First-principles data

At the PBEsol on HSE06 geometries level, the Ti-Al pair (Ti_Hf–Al_Hf) in HfO2 (space group Pca2_1) (charge 0, spin 1/2, about C1 symmetry, nucleus: Ti with 7 O at 1.84 to 2.70 Å, part of the defect, 2.7 Å from the atom with the most spin) (remark: transition-metal guests' couplings missed their lab check; a lower, rearranged state exists; the electron may be partly the host's own) shows an isotropic hyperfine parameter a for ⁴⁷Ti of 0.84 MHz and an axial component of the ⁴⁷Ti hyperfine tensor, (A∥ − a_iso)/2 of -0.07 MHz.
According to ωB97M-V/C-PCM//B3LYP-D4, Si–O bond cleavage in Si(OH)3-OAl(OH)2(H2O) (aluminum silicate cluster model) by HF with H3O⁺ in aqueous solution (3 further explicit waters, etchant at 1 mol/L, its parts already together, associative path) (remark: this method missed its lab check; the change with temperature is unreliable; the metal has fewer neighbors than in many solids, so may react far more easily than its film; the metal may hold too few waters; forms with a further bridge, which can be much lower, were left out) has a log10(k_Eyring/s⁻¹) per bond at 80 °C with 1 mol/L pre-associated etchant of 4.0.
At the HSE06 ΔSCF on r2SCAN+rVV10 geometries level, an F atom (bonded to Mo; one of 6 alike) of intact adsorbed MoF6 on bare GaAs(110) (coverage 0.74 per nm²) (remark: its lab check passed, but had no case like this; less sure, as electrons probably drifted into a level that the hole pulls down) shows a F 1s core ionization energy (relative to the vacuum level of the surface with no adsorbate, calibrated using one experimental peak) of 689.64 eV.
At the DFT (r2SCAN) level, boundary diffusion of H along the Σ5 (001) TGB in face-centered cubic Rh (remark: this method missed its lab check) shows an energy difference between substitutional H and the most stable state of H there of 1.00 eV and an excess energy of H on an interstitial site over the most favorable H configuration there of 0.00 eV.
At the DFT (PBEsol) level, the band of the bend of OH bonded to Hf and Si (one mode per cell) at the reacting site before the step O-HfCl3* + MeOH → O-HfCl2(OMe)* + HCl (earlier: HfCl4 binds at O-H and loses Cl as HCl) on alpha-cristobalite SiO2 (101) surface carrying 4.9 × 10¹⁴ single silanols/cm² (1.6 nm² cell) (remark: not checked against measurements; rough, from few k-points) shows an absolute IR intensity A per cell (E ∥ surface, both directions summed) of 96 km/mol.
According to RPBE//rev-vdW-DF2, the reaction Ru(C6H6)(chd)* → Ru(chd)* + C6H6* on Al-terminated RuAl(100) precovered with 16.1 H per nm² (1.61 nm² cell, chd: 1,3-cyclohexadiene) (remark: any barrier to entering the layer is left out; DFT didn't follow the whole path) has an apparent activation energy relative to the gas-phase reactant of 1.19 eV.
According to hybrid DFT (HSE06), the vacancy-Zr pair (V_Al–Zr_Al) in wurtzite AlN (charge 0, spin 1, about Cs symmetry, nucleus: N with 3 Al at 1.87 to 1.89 Å, with the most spin, mean of 2 alike) has an a_iso(¹⁴N) of 14.3 MHz, a nitrogen-14 anisotropic hyperfine parameter (A∥ − a)/2 of 19.0 MHz, a C_Q(¹⁴N) of 5.59 MHz, an electric field gradient asymmetry parameter of 0.02, a Voronoi atomic spin population ρ of 0.844 electrons and a site-projected net spin of s character (PAW sphere) of 0.021 electrons.
According to DFT (r2SCAN), an ordered alloy with Se on 1 of 16 Si sites in Si (space group Fd-3m) (neutral Si15Se cell of symmetry R3m, in shear on (111) along [11-2], other stresses relaxed) (remark: the structure may change to another form before the highest stress; the cell distorts with no load, and only one orientation of that was followed; a metastable form, as the cell has a lower one with no load) has a strain normal to the shear plane at 33.2% shear strain of -0.9 %, a strain normal to the shear plane at 36.8% shear strain of -1.3 %, a strain normal to the shear plane at 37.6% shear strain of -1.3 %, a strain normal to the shear plane at 38.5% shear strain of -1.4 %, a strain normal to the shear plane at 39.4% shear strain of -1.5 % and a strain normal to the shear plane at 40.2% shear strain of -1.6 %.
According to RPBE, S bound to a monovacancy in Co (space group Fm-3m) (ferromagnetic, S next to 12 Co, including the vacancy's formation, S taken from S2 gas) (remark: not checked against measurements; it has a very soft mode at the vacancy, so its vibrations are rough) has a solution energy E_sol including zero-point energy of 0.44 eV.
According to HSE06-D3//r2SCAN+rVV10, MoOCl4 adsorbed on bare Ge(100), with buckled dimers (p(2×2)) (coverage 0.78 per nm², reacted: split into MoOCl3 (on Ge) and Cl (on Ge), 1 Mo-Cl bond opened) (remark: the same calculation in r2SCAN+rVV10 missed its lab check; other products may be lower) has a reactive adsorption energy from the gas (negative if exothermic) of -3.36 eV.
At the ωB97X-D3(BJ) level, the gas-phase protonolysis TS for SiHCl2NH2 + NH3 → SiHCl(NH2)2 + HCl (singlet path) shows an incipient H–Cl bond distance of 1.66 Å and a MBO of the forming H–Cl bond of 0.48.
According to DD-PBE0 on HSE06 geometries, the Nb-Ga pair (Nb_Zr–Ga_Zr) in monoclinic ZrO2 (space group P2_1/c) (charge +1, spin 1/2, about C1 symmetry, nucleus: Zr with 7 O at 2.04 to 2.31 Å, 2.31 Å from the atom with the most spin) (remark: a lower, rearranged state exists) has a C_Q(⁹¹Zr) of -30.4 MHz and a Voronoi atomic spin population ρ of -0.010 electrons.